Simulation summary

PBEsol run on Al7P2AsSb4 (space group #160) finished: formation enthalpy = -0.2 eV atom⁻¹